Calculated properties

| formula | space group | method | result |
|---|---|---|---|
| Sr2YGa2S6F | P-421m | HSE06 | computed smallest direct band-gap energy Eg,dir 3.84 eV |
| BaMg2Pt3 | P6/mmm | r2SCAN | total magnetic moment per atom 0.0 Bohr magnetons per atom |
| HgZnGeS4 | I-4 | HSE06+D3 | cell volume per atom 22 Å³ per atom |
| gallium monoxide | Pnnm | r2SCAN | mass density 4.81 g/cc; decomposition energy (negative if stable) 36 meV/atom; atomisation energy per atom 4.57 eV atom⁻¹ |